Q: What does PBEsol give for an isolated sheet of Hf2ZrS2Se4 (+2.25% in-plane uniaxial strain perpendicular to the shortest lattice vector, other dimensions fixed)?
A: The ionization potential is 5.69 eV.

Q: What does HSE06@PBE give for a sheet of Cd2AsI (remark: doubtful)?
A: The ionization potential is 4.62 eV.

Q: What does HSEsol give for an isolated sheet of ordered GeS0.5Se0.5 (in-plane εxx = εyy = +1%)?
A: The ionization potential is 4.82 eV.

Task: estimate the rev-vdW-DF2 result for a sheet of Sb2Se2Te (+4.5% biaxial strain in its plane) (remark: doubtful).
Answer: ionization potential 4.57 eV

Q: What does r²SCAN give for an isolated sheet of molybdenum(IV) sulfide?
A: The ionization potential is 6.09 eV.

Task: estimate the PBE result for an isolated sheet of indium(II) selenide (uniaxial ε = +2% along the shortest lattice translation).
Answer: ionization potential 5.47 eV

Task: estimate the r²SCAN result for an isolated sheet of zirconium(IV) selenide (uniaxial strain of +1.5% in the sheet plane, transverse to the shortest primitive vector).
Answer: ionization potential 5.86 eV

Task: estimate the HSE06@PBE result for an isolated sheet of Ga3TeSeS.
Answer: ionization potential 6.06 eV

Task: estimate the AM05 result for an isolated sheet of ordered InSbS1.5Te1.5 (remark: doubtful).
Answer: ionization potential 4.89 eV

Q: What does PBEsol give for an isolated sheet of chromium phosphorus tetrasulfide (in-plane εxx = εyy = +0.5%)?
A: The ionization potential is 5.68 eV.

Task: estimate the PBE result for a sheet of BiSbTe3.
Answer: ionization potential 5.19 eV

Q: What does PBE give for an isolated sheet of ordered In0.75Ga0.25Te (in-plane εxx = εyy = +1.5%)?
A: The ionization potential is 5.35 eV.

Q: What does r²SCAN give for an isolated sheet of ordered GaTe0.5Se0.5 (remark: doubtful)?
A: The ionization potential is 5.80 eV.

Task: estimate the PBE result for an isolated sheet of Sb2SeS2.
Answer: ionization potential 5.46 eV

Task: estimate the PBE result for an isolated sheet of ScSb3Se2Te4 (remark: doubtful).
Answer: ionization potential 4.84 eV

Task: estimate the PBEsol result for an isolated sheet of WSSe (in-plane εxx = εyy = +1.5%) (remark: doubtful).
Answer: ionization potential 5.84 eV

Task: estimate the PBE result for a sheet of In3GaSe4 (remark: doubtful).
Answer: ionization potential 5.87 eV

Q: What does WC give for an isolated sheet of BiSb3Se6 (in-plane εxx = εyy = +2.25%)?
A: The ionization potential is 5.77 eV.

Task: estimate the r²SCAN result for an isolated sheet of BiSbSe3 (in-plane εxx = εyy = +1.2%) (remark: doubtful).
Answer: ionization potential 6.01 eV

Q: What does revPBE+SOC give for a sheet of WMoS4?
A: The ionization potential is 5.62 eV.

Task: estimate the PBE result for an isolated sheet of NbWReS6.
Answer: ionization potential 5.73 eV

Q: What does PBE give for an isolated sheet of gallium(III) nitride?
A: The ionization potential is 5.30 eV.

Task: estimate the r2SCAN+D3(BJ) result for an isolated sheet of ordered GaSe0.25S0.75 (uniaxial strain of -0.8% in the sheet plane, transverse to the shortest primitive vector) (remark: doubtful).
Answer: ionization potential 6.45 eV

Q: What does LDA give for an isolated sheet of Hf2ZrS6?
A: The ionization potential is 6.45 eV.